DFT results

IrCu<sub>5</sub> (P4/mmm)
functional: HSE
heat of formation: 0.10 eV/atom